Ba2Zn2Sn in C2/c
functional: r2SCAN
mean distance from the Zn site to its 10 nearest neighbours: 3.308 Å